First-principles data

crystal  space group  system  method  remark  result
In$_{11}$GaAl$_6$As$_{18}$  P1, triclinic  -  HSE06  -  computed widest gap near the Fermi level 1.073 eV; computed gap between filled and empty levels 1.073 eV
In$_6$NAs$_5$  P3m1, trigonal  As$_\text{In}$ (q = 0) defect (site 6 of 6), cell size N$_{atoms}$ = 36  LDA  -  computed gap between filled and empty levels 0.000 eV
YGeS  P4/nmm  (101) surface, 13.7 Å film  LDA  doubtful: it includes the strain energy of another functional's geometry  surface energy 1.04 J/m²
MgPt$_5$Al$_2$  I4/mmm, tetragonal  -  HSE12  -  computed band gap 0.00 eV
Hf$_2$WTiO$_8$  Cmm2, orthorhombic  -  r2SCAN  -  computed band gap 0.00 eV
BeAg2SiSe4  I-4  Mn substituting for Ag (site 1 of 2), 25% Mn  PBEsol+U+SOC  doubtful: the moment doesn't fit the electron count, so bands are partly filled on this k-mesh  net spin moment of the cell 4.125 μB; largest spin moment on one atom 4.329 μB; largest orbital moment on one atom, in size 0.033 μB
Y$_3$Zn$_2$Si$_4$  C2/m, monoclinic  Zn$_\text{Si}$ (q = 0) defect (next to 1 Si and 2 Zn), cell size N$_{atoms}$ = 27  r2SCAN  -  mean outward shift of the defect site's first shell of neighbours 0.001 Å; largest shift of a host atom 0.058 Å
Na$_3$Tl$_2$Br$_5$  C2/m, monoclinic  -  rev-vdW-DF2  doubtful: it includes the strain energy of another functional's geometry  formation energy -1.52 eV per atom
Y$_8$SiTe$_3$Se$_3$  R$\bar{3}$m, rhombohedral  Si$_\text{i}$ (q = 0) defect, 30-atom host supercell, chemical potentials taken from the elemental phases  HSE06  doubtful: it includes the strain energy of another functional's geometry  formation energy -2.67 eV
Sc2CoIn  P4/mmm  (110) surface, 4.5 Å film  r2SCAN  -  net magnetic moment 0.04 μB per atom
ordered Nb$_3$Se$_{0.75}$S$_{0.25}$  Fm$\bar{3}$, cubic  -  LDA  -  density of states within about 0.4 eV of the Fermi level 0.580 states/eV per atom
Ta$_{15}$Ru  Pm$\bar{3}$m, cubic  V$_\text{Ta}$ (q = 0) defect (site 1 of 4), 32-atom host supercell, Ru-rich regime  SG4  doubtful: it includes the strain energy of another functional's geometry  formation energy 3.87 eV
A15 Nb$_3$Pt  -  Mg$_\text{Pt}$ defect, 1 in every 8 substituted  HSE12s  -  density of states within about 0.4 eV of the Fermi level 0.766 states/eV per atom
KRhSe2  P-3m1  (10-10) surface, 16.5 Å film  PBEsol  -  electron affinity 3.21 eV
LaY3As4  Cmmm  neutral La-on-Y antisite (site 1 of 2), 32-atom cell  r2SCAN  -  density of states within about 0.4 eV of the Fermi level 0.086 states/eV per atom
MgCd$_4$S$_2$Te$_3$  R3m, rhombohedral  (11$\bar{2}$0) surface, 6.6 Å slab  HSE06  -  computed smallest direct gap 2.465 eV
SrLaZn$_2$Si$_2$  P$\bar{3}$m1, trigonal  (11$\bar{2}$0) surface, 10.5 Å slab  HSE06  -  work function 3.35 eV
Ti2MoNi  P4/mmm  (110) surface, 4.4 Å film  PBEsol+DMFT  -  largest lasting moment of a d shell in the paramagnet 0.150 μB; largest instantaneous moment of a d shell 1.787 μB; mass enhancement of the quasiparticles 1.204
BaSrSbI  R3m, rhombohedral  (11$\bar{2}$0) surface, 7.3 Å slab  LDA  -  ionization potential 2.99 eV
Ti2Mo3Si4  P21/c  -  PBEsol  -  volume 14.5 Å³ per atom
CsKLiSb  P2$_1$/m, monoclinic  -  r2SCAN  -  mean electron effective mass 0.23 electron masses
BaP2O4H4  Ccce  neutral H interstitial, 44-atom cell  DD-RSH-CAM  doubtful  computed widest gap near the Fermi level 4.085 eV
NiGeO3  R-3  (0001) surface, 4.5 Å film  r2SCAN+rVV10  -  computed band gap 2.14 eV
CuIrS$_2$  -  (11$\bar{2}$0)-oriented film, thickness: approx. 14 Å, indexing: ordered cell  HSE12  -  computed smallest direct gap 1.532 eV
BaPt2GeBi  P21/m  (100) surface, 9.5 Å film  r2SCAN+SOC  -  work function 3.45 eV
GeSiN$_2$O  Pc, monoclinic  Cl$_\text{O}$ defect (next to 1 Ge and 1 Si), 1 in every 8 substituted  r2SCAN+D3(BJ)  -  net spin moment of the cell 1 μB; largest spin moment on one atom 0.131 μB
Ti$_3$In  Pm$\bar{3}$m, cubic  -  PBEsol  -  density of states within about 0.4 eV of the Fermi level 1.284 states/eV per atom
FeAuSb4  P21/c  (010) surface, 12.8 Å film  LDA  -  density of states within about 0.2 eV of the Fermi level 0.535 states/eV per atom; spin polarisation near the Fermi level 0.93 %; largest spin moment on one atom 0.500 μB
SrCa$_5$Pt$_3$Li$_3$  Cm, monoclinic  -  r2SCAN  -  volume 28.5 Å³ per atom
Ti$_2$B  C2/m, monoclinic  -  PBEsol  -  bulk modulus 160 GPa
Ca4SeTe3  Cmmm  S substituting for Se, 1 in 4  PBEsol  -  computed widest gap near the Fermi level 1.318 eV; computed gap between filled and empty levels 1.318 eV
Hg3Zn3Se2Te4  Pmm2  neutral Zn-on-Hg antisite (site 2 of 3), 24-atom cell, from the pure elements  LDA  doubtful: it includes the strain energy of another functional's geometry  formation energy -0.46 eV